Computed values

According to DFT-r2SCAN, a S_N-V_B pair in cubic boron nitride has a double acceptor level (2−/−) above E_v of 2.88 eV.
According to DFT-r2SCAN, the (101̄0) surface plane of 6H-Ba₄Ta₂O₉ [P6₃/m, hexagonal] (outermost layer 2 Ba (out of Ba₂Ta₂), subsurface 2 O, O, O, 2 Ta (out of Ba₂Ta₂) and 2 O, from the bulk band edges) has an ionisation energy of 4.10 eV.